RPBE//rev-vdW-DF2 gives the reaction Rh(CH2CHCHCH2)(Cp)* → Rh(CH2CHCCH2)(Cp)* + H* on Rh(111) precovered with 1.9 (Cp) per nm² (slab cell with a surface area of 1.57 nm²) (remark: DFT didn't follow the whole path) a transition-state level on the energy profile, with the gas-phase reactant as zero of 2.62 eV.

r2SCAN+rVV10//rev-vdW-DF2 gives HCOOH* → HCOO* + H* on Ir(111) precovered with 2.9 CH2CHCH2/nm² (slab cell with a surface area of 1.03 nm²) (remark: the same calculation in rev-vdW-DF2 missed its lab check on clean surfaces' barriers; any barrier to entering the layer is left out) a transition-state level on the energy profile, with the gas-phase reactant as zero of -0.73 eV.

r2SCAN+rVV10//rev-vdW-DF2 predicts that the reaction Ru(hfac)2(CO)2* → Ru(hfac)2(CO)* + CO* on Ru(0001) precovered with 5.0 H per nm² (1.59 nm² cell, hfac: hexafluoroacetylacetonate) (remark: the same calculation in rev-vdW-DF2 missed its lab check on clean surfaces' barriers; the search may have missed a lower arrangement of the layer; any barrier to entering the layer is left out) has a transition-state level on the energy profile, with the gas-phase reactant as zero of -3.78 eV.

r2SCAN+rVV10//rev-vdW-DF2 predicts that the reaction Mo((CH3)3CN)2(N(CH3)2)2* → Mo(CH3C(CH2)(CH3)N)((CH3)3CN)(N(CH3)2)2* + H* on Si-terminated tetragonal MoSi2(112) precovered with 3.6 I per nm² (slab cell with a surface area of 1.65 nm²) (remark: the same calculation in rev-vdW-DF2 missed its lab check on clean surfaces' barriers; the barrier may be too high, as the path starts above the reactants' lowest state; any barrier to entering the layer is left out) has a transition-state level on the energy profile, with the gas-phase reactant as zero of -1.02 eV.

r2SCAN+rVV10//rev-vdW-DF2 predicts that MoO2I2* dissociation to MoOI2* + O* on Zn/Mo(110) with 14.3 Zn atoms/nm² (slab cell with a surface area of 1.12 nm²) (remark: the same calculation in rev-vdW-DF2 missed its lab check on clean surfaces' barriers; DFT didn't follow the whole path) has a transition-state level on the energy profile, with the gas-phase reactant as zero of -1.01 eV and a coverage-induced shift of the transition-state energy from its clean-surface value, both relative to the gas phase of 5.54 eV.

RPBE//rev-vdW-DF2 gives SiH3N(CH3)2* → SiH2N(CH3)2* + H* on the Si-terminated NiSi2(111) surface with 3.5 N(CH3)2/nm² preadsorbed (slab cell with a surface area of 1.15 nm²) a transition-state level on the energy profile, with the gas-phase reactant as zero of 1.82 eV.

r2SCAN+rVV10//rev-vdW-DF2 gives the elementary step Co(CH2CHCH2)(CO)3* → Co(CH2CHCH2)(CO)2* + CO* over the Si termination of CoSi2(111) in the presence of preadsorbed hydrogen (8.1 atoms/nm²) (slab cell with a surface area of 1.49 nm²) (remark: the same calculation in rev-vdW-DF2 missed its lab check on clean surfaces' barriers; the layer has a lower arrangement that the search missed; any barrier to entering the layer is left out) a transition-state level on the energy profile, with the gas-phase reactant as zero of -0.95 eV.

r2SCAN+rVV10//rev-vdW-DF2 gives the reaction Ti(CH3)2Cp2* → Ti(CH2)(CH3)Cp2* + H* on Si-terminated C54-TiSi2(111) precovered with 2.8 (Cp) per nm² (slab cell with a surface area of 1.82 nm²) (remark: the same calculation in rev-vdW-DF2 missed its lab check on clean surfaces' barriers; the layer rearranges into a higher form than its reference, and a lower one may exist; any barrier to entering the layer is left out) a transition-state level on the energy profile, with the gas-phase reactant as zero of 0.26 eV.